| formula | space group | system | functional | remark | result |
|---|---|---|---|---|---|
| Hg7SeTe6 | Cm | neutral antisite Hg on the Te sublattice (site 4 of 6), 42-atom cell, from the pure elements | LDA | doubtful: it includes the strain energy of another functional's geometry | formation energy 1.61 eV |
| Ni-Au-Cu-Sn compound Ni2Au3CuSn6 | P-3m1 | neutral missing Sn atom (site 1 of 3), 36-atom cell | r2SCAN+SOC | - | mean density of states in a window of roughly ±0.4 eV centred on E_F 0.404 states/eV per atom |
| strontium arsenide Sr2As | I4/mmm | (100) face, 4.8 Å film | HSE06 | doubtful: the gap is so narrow that the bands may be crossed or inverted | theoretical direct band gap 0.656 eV |
| FeCoNi2 | P-3m1 | (10-10) surface, 8.5 Å film | PBEsol+DMFT | - | theoretical band gap 0.00 eV |
| YZnSn2 | P4/nmm | (100) surface, 4.3 Å film | r2SCAN+SOC | doubtful: it includes the strain energy of another functional's geometry | surface formation energy 0.88 J/m2 |
| F2O3Te2 | P-1 | two-dimensional crystal, 1 layer | HSE06+D3 | - | theoretical direct band gap 4.977 eV |
| Ti4AuGaC2 | P-6m2 | (11-20) surface, 4.6 Å film | HSE06 | - | WF 3.61 eV |
| yttrium cobalt phosphide Y2Co12P7 | P-6 | S atom occupying a P lattice site (site 1 of 3), 1 in 14 | r2SCAN | doubtful: the cells may differ in a second way, such as a distortion that only some of them made, so their differences needn't come from the stated change | cell length a 8.947 Å; lattice parameter c 3.583 Å; ΔV_atom/V_atom -0.393 % |
| HMnCl3 | P-1 | neutral Cl vacancy (site 1 of 3), 30-atom cell | LDA | not the ground state | total spin moment m_s of the cell 29 μ_B; largest local spin magnetic moment μ_spin 4.342 μ_B |
| barium iridium silver nitride Ba2IrAgN | P4/mmm | neutral missing Ir atom, 30-atom cell | HSE03 | - | mean density of states in a window of roughly ±0.4 eV centred on E_F 0.433 states/eV per atom |
| titanium tantalum niobium carbide TiTa3NbC4 | Cm | - | OFR2 | - | mean density of states in a window of roughly ±0.4 eV centred on E_F 0.405 states/eV per atom |
| Ti5Zn2Al | I4/mmm | (100) surface, 7.9 Å film | r2SCAN+D3(BJ) | - | WF 3.94 eV |
| Ge3Te4 | C2/m | - | LDA | - | mean atomic volume 27.2 Å^3/atom |
| CdSTe2Zn2(11-20) | P3m1 | 8.5 Å film | mBEEF | doubtful: it includes the strain energy of another functional's geometry | surface formation energy 0.28 J/m2 |
| SrPdMnGe2 | I-4m2 | - | r2SCAN | - | theoretical band gap 0.00 eV |
| Zn2GeO4 | R-3 | Bi substituting for Ge, 1 in 6 | PBEsol | - | total spin moment m_s of the cell 0.926 μ_B; largest local spin magnetic moment μ_spin 0.189 μ_B |